First-principles data

Crystal	Symmetry	System	Method	Result
Zn₃O₂Se	#189	-	r²SCAN+rVV10	formation energy per atom -1.2 eV atom⁻¹
La₂NiSnO₆ (lanthanum nickel tin oxide)	#14	-	DFT-HSE06	atomic volume 13 Å³ per atom
BaZrSe3	Pnma	-	DD-RSH-CAM with spin-orbit coupling	calculated band gap 1.1 eV
ErCrCoSi2	P4/nmm	(111) surface	DFT-r2SCAN	surface energy per unit area 1.8 J/m2